First-principles data

InGaPSb (I2_12_12_1); hybrid DFT (HSE06); lowest zone-centre optic mode frequency (negative when imaginary): 62.63 cm-1
Ga2In2Te5S (Cm); r2SCAN+D3(BJ); formation energy from the elements: -0.42 eV atom⁻¹